Relaxed structures from a DFT study of these cases:
- Zn on Ga's site with added H near the interface of Si3N4 on the polar faces of GaN
- Zn on Ga's site near the interface of Si3N4 on the polar faces of GaN

They can include metastable forms and reference structures, such as a clean host or a free molecule. Learned potentials proposed many of the starting structures, and made any amorphous part.

A periodic cell (Ga74H22N146Si50Zn), relaxed in r2SCAN:
293
Lattice="11.4786 0 0 -0.4415 11.4701 0 -0.2932 -0.2245 23.9293" pbc="T T T"
H 7.24 10.309 0.018
N 10.162 1.232 0.44
N 0.035 6.627 0.541
N 9.185 4.404 0.683
N 1.69 0.432 0.828
N 6.993 1.967 0.789
N 3.84 2.714 0.838
N 0.764 3.567 0.833
N 6.133 4.98 0.763
N 2.171 8.855 0.82
N 10.541 9.634 0.772
N 4.303 11.091 0.78
N 3.059 5.775 0.857
N 8.305 7.352 0.918
N 5.263 8.077 0.882
N 7.418 10.405 1.006
Ga 8.738 2.5 1.244
Ga 0.408 1.679 1.349
Ga 10.136 7.837 1.336
Ga 9.235 10.971 1.306
Ga 6.528 0.277 1.441
Ga 5.693 3.171 1.407
Ga 10.952 4.873 1.416
Ga 4.753 6.261 1.41
Ga 1.787 7.029 1.359
Ga 0.846 10.182 1.37
Ga 3.374 0.902 1.451
Ga 2.585 4.086 1.462
Ga 7.847 5.559 1.456
Ga 6.998 8.611 1.542
Ga 3.919 9.337 1.485
N 0.363 1.744 3.323
N 8.795 2.508 3.261
N 10.97 4.831 3.335
N 1.696 7.09 3.342
N 10.108 7.842 3.296
N 0.823 10.123 3.344
N 9.223 10.936 3.289
N 6.531 0.2 3.393
N 3.476 0.949 3.399
N 5.657 3.259 3.367
N 2.573 4.003 3.404
N 7.876 5.548 3.375
N 4.816 6.316 3.379
N 7.001 8.608 3.445
N 3.913 9.364 3.403
Ga 10.543 9.638 3.949
Ga 1.684 0.45 3.979
Ga 10.097 1.246 3.966
Ga 7.015 1.996 3.958
Ga 3.903 2.735 4.025
Ga 0.807 3.51 3.993
Ga 9.213 4.27 3.977
Ga 6.103 5.03 4.017
Ga 3.026 5.808 3.98
Ga -0.048 6.601 4.009
Ga 8.352 7.335 4.005
Ga 2.126 8.861 4.014
Ga 7.448 10.422 3.979
Ga 4.343 11.157 4.049
Ga 5.23 8.082 4.051
N 1.69 0.461 5.948
N 10.102 1.232 5.928
N 7.015 1.984 5.934
N 0.813 3.512 5.95
N 9.219 4.28 5.929
N 3.023 5.807 5.944
N 8.342 7.344 5.942
N 10.553 9.629 5.911
N 7.449 10.407 5.93
N 3.907 2.745 5.975
N 6.116 5.031 5.958
N -0.061 6.58 5.95
N 5.229 8.095 5.985
N 2.136 8.874 5.958
N 4.341 11.159 5.993
Ga 9.244 10.887 6.481
Ga 6.553 0.201 6.59
Ga 3.446 0.969 6.62
Ga 0.387 1.733 6.614
Ga 8.774 2.503 6.579
Ga 5.678 3.243 6.592
Ga 2.581 4.027 6.597
Ga 10.986 4.793 6.59
Ga 7.884 5.557 6.562
Ga 4.784 6.299 6.596
Ga 1.712 7.089 6.591
Ga 10.103 7.867 6.602
Ga 7.006 8.621 6.567
Ga 3.895 9.368 6.61
Ga 0.823 10.154 6.628
H 8.734 0.336 8.127
N 8.995 11.121 8.437
N 8.77 2.51 8.545
N 5.672 3.239 8.544
N 10.996 4.792 8.543
N 7.87 5.565 8.498
N 4.784 6.285 8.544
N 1.713 7.098 8.534
N 10.083 7.878 8.521
N 6.987 8.604 8.515
N 6.538 0.19 8.566
N 3.452 0.984 8.574
N 0.417 1.745 8.593
N 2.586 4.03 8.556
N 3.9 9.358 8.55
N 0.858 10.182 8.565
Ga 9.203 4.319 9.128
Ga -0.068 6.615 9.132
Ga 8.344 7.349 9.124
Ga 5.222 8.072 9.143
Ga 6.991 1.986 9.198
Ga 3.901 2.759 9.218
Ga 0.849 3.535 9.244
Ga 6.127 5.019 9.158
Ga 3.007 5.812 9.199
Ga 2.129 8.877 9.217
Ga 7.364 10.33 9.245
Ga 4.304 11.148 9.175
Ga 1.719 0.438 9.286
Ga 10.159 1.312 9.256
Zn 10.657 9.58 9.391
N 8.346 7.382 11.042
N 9.198 4.346 11.054
N 6.142 4.99 11.11
N 3.002 5.812 11.146
N -0.066 6.65 11.058
N 5.244 8.051 11.08
N 4.279 11.099 11.113
N 10.074 1.253 11.163
N 6.996 1.963 11.163
N 3.899 2.767 11.174
N 0.829 3.538 11.241
N 2.139 8.847 11.181
N 7.431 10.39 11.18
N 1.726 0.44 11.274
N 10.552 9.768 11.421
Ga 6.473 0.16 11.725
Ga 8.773 2.574 11.708
Ga 10.961 4.881 11.654
Ga 7.872 5.628 11.721
Ga 4.794 6.255 11.709
Ga 6.997 8.577 11.722
Ga 5.669 3.225 11.781
Ga 1.669 7.065 11.816
Ga 10.089 7.917 11.753
Ga 3.926 9.286 11.752
Ga 3.496 0.973 11.865
Ga 0.37 1.722 11.873
Ga 2.605 4.063 11.927
Ga 9.138 11.001 11.899
Ga 0.923 10.117 12.036
H 3.791 1.132 13.449
H 0.222 1.53 13.407
N 6.101 -0.013 13.552
N 8.944 2.948 13.558
N 10.795 5.195 13.589
N 8.076 5.768 13.639
N 5.01 6.099 13.604
N 9.993 7.803 13.649
N 6.983 8.274 13.605
N 1.401 7.127 13.743
N 4.06 8.676 13.747
N 2.951 4.271 13.803
N 9.022 -0.006 13.944
N 5.58 3.134 13.866
H -0.014 4.527 14.002
N 1.581 9.816 13.974
H 6.551 3.381 14.093
Si 9.151 4.57 14.087
H 4.264 9.614 14.128
Si 8.399 7.408 14.162
Si 5.493 7.605 14.202
Si -0.217 6.83 14.273
Si 4.557 4.644 14.358
H 0.447 2.655 14.459
Si 2.385 8.332 14.488
H 9.321 10.965 14.49
Si 5.585 1.321 14.573
Si 6.956 11.171 14.627
Si 8.829 1.712 14.72
N 0.551 3.394 15.159
N 7.246 1.37 15.282
Si 2.175 3.899 15.271
Si 0.897 10.592 15.262
N 1.517 0.8 15.511
N 10.67 10.637 15.683
N 3.369 2.729 15.85
N 9.205 4.324 15.754
N 4.651 0.446 15.907
N 10.093 1.831 15.915
N 5.692 7.64 15.912
N 8.466 7.847 15.867
N 6.588 10.165 15.932
N -0.384 6.78 16.023
N 4.711 4.824 16.09
Si 10.614 3.454 16.179
N 2.804 8.034 16.177
Si -0.106 0.798 16.285
Si 3.018 1.168 16.283
H 9.045 5.114 16.367
N 1.955 5.248 16.402
Si 7.037 8.579 16.448
Si 9.807 7.576 16.904
Si 4.374 7.919 16.908
N 1.289 10.024 16.905
Si 5.269 10.855 16.923
Si 4.54 3.332 16.983
H 6.421 2.049 17.064
Si 3.45 5.385 17.206
Si 0.503 5.744 17.159
Si -0.364 10.191 17.305
N 4.248 9.569 17.538
N 11.075 4.201 17.62
Si 2.511 9.16 17.608
N 5.696 2.35 17.721
H 6.813 6.037 17.842
N 2.592 1.343 17.931
N 10.304 8.908 17.946
N -0.146 0.31 18.008
N 9.399 6.426 18.095
N 4.066 6.688 18.107
N 6.856 0.111 18.176
N 3.498 3.992 18.2
N 7.086 8.758 18.159
H 2.045 0.603 18.344
N 0.608 6.739 18.595
H 8.744 2.131 18.652
Si 7.928 5.983 18.799
Si 2.671 2.723 18.938
Si 7.373 10.351 18.884
N 9.642 2.197 19.125
Si 10.063 3.877 19.057
Si 5.917 1.265 19.153
N 8.356 4.417 19.34
N 2.11 8.841 19.342
Si 10.362 0.677 19.423
Si 10.569 6.503 19.378
N 8.98 10.663 19.509
Si 10.112 9.288 19.65
Si 6.503 8.117 19.725
Si 4.279 6.268 19.83
Si 1.608 7.26 19.948
N 4.978 -0.073 19.954
N 1.297 3.019 19.965
N 3.811 2.294 20.125
N 10.929 4.968 20.081
N 5.431 4.893 20.169
N 2.568 5.851 20.277
N 7.501 6.853 20.253
N 9.903 7.763 20.323
N 4.896 7.915 20.279
N 6.641 9.746 20.322
N 6.401 2.465 20.371
Si 7.117 4.028 20.439
N 2.143 0.311 20.511
Si 1.127 4.645 20.614
N -0.026 9.882 20.604
Si 1.719 10.056 20.588
Si 3.777 0.734 20.798
Si 4.897 3.36 20.757
Si 4.782 9.729 20.807
N 10.99 0.929 21.138
Si 1.131 1.591 21.056
H -0.386 10.696 21.118
Si 8.696 7.366 21.474
H 0.168 8.227 21.526
N 0.708 7.363 21.567
N 3.139 9.87 21.681
Si 7.262 10.09 21.919
N 8.364 0.281 22.146
N 7.365 4.295 22.176
N 0.777 4.825 22.323
N 8.208 8.742 22.323
N 4.518 3.632 22.415
N 9.549 6.021 22.365
N 5.532 10.142 22.408
H 7.563 0.822 22.496
N 4.08 0.935 22.474
Si 9.804 1.255 22.498
N 1.677 2.296 22.538
N 10.123 3.03 22.519
H 5.499 6.116 22.563
Si -0.16 6.232 22.65
Si 8.971 4.392 22.837
Si 5.788 4.718 22.943
Si 3.43 2.402 23.046
Si 0.383 3.348 23.042
Si 4.052 10.823 22.96
H 1.939 8.625 23.727
H 10.173 9.394 23.681
H 7.957 7.277 23.836
H 5.003 7.904 23.792

A periodic cell (Ga74H22N146Si50Zn), relaxed in r2SCAN:
293
Lattice="11.4786 0 0 -0.4415 11.4701 0 -0.2932 -0.2245 23.9293" pbc="T T T"
H 7.257 10.306 0.016
N 10.168 1.234 0.438
N 0.04 6.632 0.539
N 9.192 4.407 0.683
N 1.695 0.437 0.838
N 7.002 1.97 0.788
N 3.848 2.719 0.832
N 0.77 3.571 0.832
N 6.141 4.983 0.759
N 3.07 5.777 0.85
N 2.179 8.859 0.819
N 10.549 9.639 0.774
N 4.313 11.096 0.774
N 8.316 7.357 0.922
N 5.279 8.079 0.879
N 7.428 10.408 1.005
Ga 8.746 2.503 1.248
Ga 0.409 1.685 1.348
Ga 1.795 7.028 1.349
Ga 10.145 7.844 1.343
Ga 9.243 10.976 1.311
Ga 6.54 0.278 1.441
Ga 3.385 0.906 1.442
Ga 5.702 3.175 1.402
Ga 10.958 4.879 1.416
Ga 4.762 6.264 1.405
Ga 0.852 10.185 1.374
Ga 2.592 4.09 1.458
Ga 7.855 5.564 1.456
Ga 7.01 8.617 1.55
Ga 3.933 9.34 1.473
N 0.36 1.752 3.321
N 8.806 2.51 3.264
N 10.976 4.839 3.335
N 1.702 7.085 3.332
N 10.118 7.853 3.304
N 9.232 10.942 3.289
N 6.546 0.202 3.393
N 3.493 0.956 3.387
N 5.666 3.266 3.361
N 2.579 4.006 3.4
N 7.886 5.555 3.375
N 4.825 6.32 3.375
N 3.932 9.367 3.39
N 0.831 10.127 3.351
N 7.016 8.616 3.452
Ga 1.696 0.47 3.949
Ga 10.1 1.242 3.985
Ga 7.023 2.001 3.955
Ga 3.913 2.741 4.018
Ga 0.81 3.516 3.992
Ga 9.22 4.272 3.979
Ga 6.113 5.035 4.014
Ga 3.035 5.809 3.975
Ga -0.041 6.608 4.011
Ga 8.364 7.34 4.012
Ga 5.245 8.085 4.047
Ga 2.148 8.854 3.982
Ga 10.541 9.652 3.966
Ga 7.467 10.431 4
Ga 4.356 11.161 4.041
N 1.709 0.493 5.915
N 10.101 1.228 5.946
N 7.018 1.994 5.925
N 0.815 3.518 5.948
N 9.225 4.281 5.93
N 3.033 5.808 5.94
N 2.172 8.861 5.923
N 10.557 9.661 5.933
N 7.465 10.417 5.948
N 3.915 2.753 5.968
N 6.126 5.039 5.954
N -0.055 6.592 5.956
N 8.359 7.352 5.95
N 5.247 8.095 5.98
N 4.352 11.164 5.986
Ga 0.876 10.171 6.483
Ga 6.57 0.214 6.588
Ga 3.461 0.978 6.608
Ga 0.383 1.737 6.611
Ga 8.774 2.497 6.586
Ga 5.685 3.251 6.586
Ga 2.584 4.027 6.592
Ga 10.988 4.799 6.591
Ga 7.895 5.56 6.558
Ga 4.794 6.303 6.594
Ga 1.723 7.089 6.582
Ga 10.117 7.891 6.611
Ga 7.021 8.63 6.573
Ga 3.921 9.371 6.597
Ga 9.227 10.915 6.619
N 6.521 0.215 8.55
N 8.758 2.512 8.538
N 5.665 3.242 8.537
N 10.999 4.795 8.544
N 7.872 5.558 8.495
N 4.79 6.29 8.542
N 1.722 7.09 8.528
N 10.101 7.877 8.541
N 7.008 8.631 8.52
N 3.933 9.355 8.539
N 1.036 10.183 8.453
N 9.147 10.96 8.549
N 3.442 0.976 8.565
N 0.38 1.725 8.587
N 2.577 4.019 8.552
H 0.121 9.762 8.581
Ga 9.209 4.307 9.127
Ga -0.059 6.617 9.145
Ga 8.333 7.333 9.115
Ga 5.257 8.078 9.14
Ga 10.073 1.224 9.201
Ga 6.994 1.99 9.183
Ga 3.899 2.754 9.21
Ga 0.831 3.516 9.236
Ga 6.125 5.016 9.154
Ga 3.015 5.796 9.195
Ga 2.209 8.826 9.222
Ga 7.402 10.426 9.18
Ga 4.31 11.15 9.17
Ga 1.705 0.472 9.277
Zn 10.079 9.589 9.571
N 8.351 7.382 11.04
N 10.056 1.246 11.145
N 9.197 4.346 11.053
N 6.139 4.987 11.106
N 3.004 5.804 11.142
N -0.06 6.641 11.068
N 5.247 8.05 11.078
N 4.272 11.096 11.108
N 1.708 0.422 11.246
N 6.989 1.966 11.153
N 3.892 2.757 11.166
N 0.827 3.526 11.234
N 2.141 8.838 11.173
N 7.428 10.403 11.163
N 10.523 9.756 11.493
Ga 6.469 0.162 11.715
Ga 8.77 2.57 11.697
Ga 10.961 4.868 11.652
Ga 7.869 5.625 11.718
Ga 4.796 6.254 11.704
Ga 7.002 8.593 11.707
Ga 0.346 1.709 11.847
Ga 5.663 3.219 11.771
Ga 1.674 7.052 11.82
Ga 10.096 7.885 11.787
Ga 3.931 9.286 11.753
Ga 3.479 0.963 11.857
Ga 2.601 4.052 11.921
Ga 9.11 11.026 11.945
Ga 0.913 10.105 12.02
H 3.726 1.11 13.436
H 0.227 1.514 13.387
N 6.1 0.005 13.55
N 8.941 2.943 13.554
N 10.796 5.184 13.589
N 8.072 5.76 13.637
N 5.008 6.1 13.6
N 6.986 8.273 13.598
N 1.402 7.121 13.744
N 9.993 7.784 13.67
N 4.059 8.678 13.743
N 2.949 4.27 13.798
N 5.575 3.131 13.863
N 9.018 -0.005 13.957
H -0.016 4.511 14
N 1.575 9.812 13.963
H 6.548 3.382 14.08
Si 9.149 4.563 14.084
H 4.261 9.615 14.128
Si 8.393 7.399 14.165
Si 5.494 7.606 14.195
Si -0.212 6.814 14.282
Si 4.555 4.646 14.354
H 0.45 2.647 14.458
Si 2.384 8.331 14.485
H 9.316 10.964 14.505
Si 5.597 1.332 14.584
Si 6.95 11.174 14.628
Si 8.829 1.715 14.724
N 0.554 3.387 15.158
N 7.249 1.373 15.293
Si 2.176 3.897 15.268
Si 0.894 10.59 15.254
N 1.519 0.797 15.508
N 10.668 10.637 15.679
N 3.371 2.729 15.846
N 9.205 4.32 15.752
N 4.654 0.45 15.906
N 10.095 1.83 15.916
N 5.691 7.641 15.907
N 8.462 7.841 15.87
N 6.585 10.165 15.929
N -0.383 6.773 16.028
N 4.711 4.825 16.085
Si 10.616 3.452 16.179
N 2.804 8.033 16.173
Si -0.103 0.797 16.284
Si 3.019 1.168 16.28
H 9.041 5.108 16.364
N 1.955 5.245 16.399
Si 7.035 8.578 16.446
Si 9.806 7.572 16.904
Si 4.374 7.919 16.903
N 1.287 10.018 16.897
Si 5.268 10.856 16.922
Si 4.54 3.333 16.98
H 6.425 2.053 17.064
Si 3.451 5.386 17.202
Si 0.505 5.74 17.162
Si -0.365 10.188 17.3
N 4.247 9.569 17.533
N 11.077 4.198 17.619
Si 2.509 9.159 17.605
N 5.698 2.353 17.72
H 6.814 6.037 17.841
N 2.592 1.344 17.928
N 10.303 8.906 17.943
N -0.144 0.307 18.006
N 9.401 6.424 18.096
N 4.067 6.689 18.103
N 6.857 0.112 18.173
N 3.499 3.994 18.197
N 7.085 8.759 18.157
H 2.045 0.604 18.341
N 0.61 6.737 18.596
H 8.744 2.129 18.655
Si 7.929 5.981 18.799
Si 2.673 2.724 18.935
Si 7.374 10.352 18.882
N 9.644 2.195 19.125
Si 10.064 3.876 19.056
Si 5.918 1.267 19.151
N 8.358 4.415 19.337
N 2.11 8.842 19.339
Si 10.365 0.675 19.422
Si 10.571 6.502 19.378
N 8.981 10.663 19.506
Si 10.114 9.288 19.647
Si 6.506 8.117 19.723
Si 4.281 6.268 19.826
Si 1.611 7.26 19.947
N 4.98 -0.072 19.95
N 1.299 3.02 19.963
N 3.814 2.295 20.12
N 10.93 4.967 20.081
N 5.434 4.894 20.164
N 2.571 5.852 20.275
N 7.503 6.853 20.252
N 9.905 7.763 20.322
N 4.898 7.915 20.275
N 6.643 9.747 20.319
N 6.403 2.465 20.369
Si 7.12 4.027 20.438
N 2.146 0.313 20.508
Si 1.129 4.646 20.613
N -0.025 9.883 20.6
Si 1.721 10.058 20.585
Si 3.779 0.735 20.794
Si 4.899 3.362 20.753
Si 4.785 9.73 20.804
N 10.993 0.929 21.136
Si 1.133 1.592 21.054
H -0.384 10.697 21.116
Si 8.699 7.367 21.473
H 0.17 8.229 21.524
N 0.711 7.364 21.565
N 3.142 9.872 21.678
Si 7.265 10.091 21.916
N 8.367 0.282 22.145
N 7.37 4.295 22.174
N 0.78 4.827 22.321
N 8.21 8.743 22.321
N 4.523 3.636 22.41
N 9.552 6.023 22.364
N 5.535 10.144 22.404
H 7.568 0.82 22.502
N 4.083 0.938 22.469
Si 9.808 1.256 22.498
N 1.68 2.298 22.536
N 10.127 3.031 22.517
H 5.504 6.118 22.558
Si -0.157 6.235 22.649
Si 8.976 4.393 22.836
Si 5.794 4.721 22.94
Si 3.434 2.406 23.042
Si 0.386 3.351 23.04
Si 4.058 10.827 22.956
H 1.942 8.633 23.726
H 10.181 9.398 23.682
H 7.968 7.285 23.84
H 5.028 7.905 23.789

A periodic cell (Ga74H22N146Si50Zn), relaxed in r2SCAN:
293
Lattice="11.4786 0 0 -0.4415 11.4701 0 -0.2932 -0.2245 23.9293" pbc="T T T"
H 7.227 10.321 0.019
N 10.154 1.241 0.441
N 0.028 6.638 0.546
N 9.179 4.415 0.685
N 1.68 0.439 0.831
N 6.984 1.98 0.784
N 3.832 2.723 0.839
N 0.757 3.576 0.836
N 6.126 4.992 0.763
N 2.16 8.866 0.828
N 10.532 9.645 0.779
N 4.294 11.1 0.781
N 3.051 5.786 0.86
N 8.3 7.364 0.921
N 5.254 8.087 0.884
N 7.408 10.416 1.007
Ga 8.728 2.513 1.241
Ga 10.13 7.85 1.346
Ga 9.225 10.982 1.309
Ga 6.517 0.29 1.437
Ga 0.401 1.688 1.351
Ga 5.684 3.184 1.406
Ga 10.946 4.884 1.419
Ga 4.745 6.271 1.41
Ga 1.779 7.039 1.365
Ga 0.835 10.192 1.382
Ga 3.364 0.911 1.452
Ga 2.578 4.097 1.462
Ga 7.84 5.571 1.457
Ga 6.99 8.621 1.542
Ga 3.909 9.347 1.49
N 0.355 1.757 3.324
N 8.782 2.528 3.255
N 10.961 4.846 3.338
N 1.687 7.102 3.349
N 10.101 7.861 3.308
N 9.209 10.954 3.291
N 6.514 0.218 3.386
N 3.462 0.962 3.401
N 5.646 3.276 3.365
N 2.565 4.017 3.405
N 7.868 5.566 3.376
N 4.807 6.329 3.38
N 6.992 8.619 3.445
N 3.902 9.376 3.408
N 0.807 10.136 3.357
Ga 1.672 0.462 3.987
Ga 10.084 1.268 3.957
Ga 7.003 2.012 3.952
Ga 3.893 2.747 4.026
Ga 0.798 3.523 3.994
Ga 9.203 4.287 3.978
Ga 6.096 5.045 4.018
Ga 3.018 5.82 3.982
Ga -0.057 6.617 4.016
Ga 8.346 7.352 4.013
Ga 2.114 8.874 4.021
Ga 10.524 9.66 3.971
Ga 7.429 10.438 3.969
Ga 4.33 11.172 4.05
Ga 5.222 8.095 4.052
N 10.085 1.275 5.913
N 6.999 2.004 5.925
N 0.805 3.525 5.95
N 9.208 4.3 5.929
N 3.018 5.818 5.947
N 10.508 9.679 5.939
N 7.409 10.428 5.914
N 1.676 0.47 5.956
N 3.896 2.756 5.976
N 6.112 5.049 5.96
N -0.069 6.601 5.96
N 8.341 7.366 5.952
N 5.222 8.108 5.986
N 2.121 8.888 5.967
N 4.324 11.175 5.993
Ga 9.164 10.97 6.476
Ga 6.537 0.228 6.587
Ga 3.431 0.98 6.624
Ga 0.374 1.745 6.614
Ga 8.752 2.523 6.577
Ga 5.666 3.261 6.59
Ga 2.573 4.037 6.599
Ga 10.976 4.805 6.586
Ga 7.88 5.578 6.566
Ga 4.78 6.313 6.599
Ga 1.709 7.1 6.595
Ga 10.101 7.901 6.616
Ga 7 8.639 6.567
Ga 3.889 9.383 6.606
Ga 0.799 10.165 6.639
N 9.038 11.066 8.431
N 8.751 2.522 8.532
N 5.666 3.254 8.541
N 10.996 4.777 8.54
N 7.877 5.584 8.504
N 4.791 6.298 8.547
N 1.725 7.095 8.54
N 10.117 7.872 8.545
N 7.01 8.637 8.515
N 3.929 9.365 8.547
N 6.518 0.22 8.551
N 3.441 0.99 8.579
N 0.39 1.727 8.591
N 2.578 4.028 8.558
N 0.898 10.165 8.582
H 9.705 10.317 8.582
Ga 9.201 4.321 9.128
Ga -0.049 6.577 9.134
Ga 8.359 7.372 9.133
Ga 5.252 8.084 9.142
Ga 10.09 1.279 9.194
Ga 6.988 1.996 9.185
Ga 3.9 2.764 9.218
Ga 0.84 3.512 9.241
Ga 6.132 5.03 9.158
Ga 3.018 5.807 9.203
Ga 2.188 8.865 9.219
Ga 7.372 10.409 9.189
Ga 4.303 11.16 9.175
Ga 1.709 0.439 9.294
Zn 10.917 9.37 9.59
N 10.069 1.24 11.126
N 9.203 4.345 11.054
N 6.147 4.993 11.109
N 3.01 5.809 11.149
N -0.056 6.644 11.065
N 8.357 7.384 11.051
N 5.257 8.053 11.081
N 7.444 10.399 11.15
N 4.286 11.101 11.113
N 6.998 1.967 11.155
N 3.904 2.769 11.175
N 0.833 3.53 11.239
N 2.153 8.844 11.191
N 1.731 0.436 11.286
N 10.589 9.743 11.503
Ga 6.486 0.161 11.718
Ga 8.78 2.565 11.698
Ga 10.967 4.871 11.657
Ga 7.875 5.627 11.721
Ga 4.802 6.257 11.709
Ga 7.009 8.591 11.715
Ga 5.676 3.227 11.779
Ga 1.68 7.06 11.825
Ga 10.089 7.889 11.794
Ga 3.943 9.288 11.757
Ga 3.504 0.977 11.864
Ga 0.357 1.713 11.856
Ga 2.607 4.059 11.928
Ga 9.147 10.996 11.88
Ga 0.959 10.121 12.086
H 0.19 1.527 13.392
N 6.107 -0.02 13.546
H 3.811 1.135 13.451
N 8.952 2.941 13.55
N 10.801 5.187 13.592
N 8.077 5.76 13.64
N 5.014 6.099 13.605
N 6.991 8.273 13.604
N 9.995 7.786 13.677
N 2.951 4.271 13.804
N 1.405 7.128 13.751
N 4.068 8.674 13.752
N 9.026 -0.011 13.939
N 5.583 3.134 13.864
H -0.011 4.514 14.004
N 1.603 9.817 13.993
H 6.553 3.381 14.094
Si 9.154 4.562 14.085
H 4.271 9.611 14.134
Si 8.397 7.398 14.172
Si 5.5 7.604 14.202
Si -0.209 6.817 14.288
Si 4.559 4.644 14.358
H 0.45 2.648 14.463
Si 2.397 8.326 14.498
H 9.325 10.959 14.481
Si 5.586 1.316 14.565
Si 6.96 11.166 14.623
Si 8.833 1.706 14.714
N 0.554 3.388 15.162
N 7.249 1.367 15.275
Si 2.177 3.897 15.273
Si 0.904 10.59 15.274
N 1.521 0.799 15.512
N 10.676 10.631 15.687
N 9.206 4.317 15.752
N 4.654 0.444 15.905
N 10.095 1.826 15.914
N 3.372 2.729 15.85
N 5.695 7.64 15.914
N 8.465 7.841 15.876
N 6.591 10.165 15.933
N -0.381 6.773 16.034
N 4.712 4.825 16.09
Si 10.615 3.449 16.181
N 2.808 8.03 16.184
Si -0.105 0.794 16.286
Si 3.022 1.168 16.284
H 9.041 5.106 16.363
N 1.955 5.245 16.406
Si 7.038 8.579 16.453
Si 9.808 7.573 16.91
Si 4.38 7.918 16.912
N 1.293 10.023 16.915
Si 5.272 10.856 16.923
Si 4.542 3.332 16.983
H 6.421 2.047 17.063
Si 3.452 5.386 17.207
Si 0.505 5.738 17.169
Si -0.362 10.189 17.31
N 4.252 9.568 17.54
N 11.074 4.197 17.623
Si 2.515 9.158 17.616
N 5.698 2.35 17.721
H 6.813 6.039 17.844
N 2.594 1.345 17.932
N -0.146 0.309 18.01
N 10.305 8.906 17.95
N 9.4 6.425 18.101
N 4.069 6.687 18.11
N 6.856 0.112 18.178
N 3.5 3.993 18.201
N 7.085 8.76 18.163
H 2.047 0.604 18.345
N 0.609 6.736 18.603
H 8.741 2.13 18.654
Si 7.927 5.984 18.804
Si 2.671 2.724 18.939
Si 7.372 10.353 18.888
N 9.639 2.196 19.127
Si 10.06 3.877 19.06
Si 5.916 1.267 19.155
N 8.354 4.417 19.342
N 2.11 8.841 19.348
Si 10.36 0.677 19.425
Si 10.568 6.503 19.385
N 8.979 10.663 19.511
Si 6.502 8.119 19.729
Si 10.111 9.288 19.653
Si 4.279 6.269 19.834
N 4.976 -0.071 19.956
N 1.297 3.022 19.966
Si 1.608 7.26 19.954
N 3.81 2.296 20.126
N 10.926 4.967 20.085
N 5.43 4.895 20.172
N 2.569 5.852 20.282
N 7.499 6.855 20.256
N 9.902 7.764 20.328
N 4.894 7.917 20.283
N 6.638 9.749 20.325
N 6.399 2.466 20.374
Si 7.114 4.03 20.442
N 2.141 0.314 20.513
Si 1.125 4.647 20.618
N -0.028 9.884 20.606
Si 1.718 10.059 20.591
Si 3.775 0.737 20.799
Si 4.895 3.362 20.759
Si 4.78 9.732 20.81
N 10.987 0.932 21.14
Si 1.128 1.594 21.057
H -0.388 10.698 21.12
Si 8.694 7.369 21.477
H 0.168 8.231 21.529
N 0.707 7.366 21.571
N 3.137 9.874 21.684
Si 7.26 10.093 21.922
N 8.361 0.285 22.147
N 7.361 4.3 22.178
N 0.774 4.83 22.327
N 8.205 8.746 22.326
N 4.514 3.638 22.416
N 9.546 6.026 22.367
N 5.528 10.147 22.411
H 7.559 0.826 22.494
N 4.075 0.94 22.475
Si 9.8 1.261 22.5
N 1.671 2.301 22.54
N 10.117 3.035 22.52
H 5.494 6.123 22.56
Si -0.163 6.238 22.655
Si 8.967 4.398 22.839
Si 5.784 4.726 22.943
Si 3.424 2.408 23.047
Si 0.377 3.353 23.044
Si 4.047 10.829 22.962
H 1.925 8.639 23.736
H 10.168 9.403 23.687
H 7.958 7.292 23.839
H 4.993 7.917 23.793
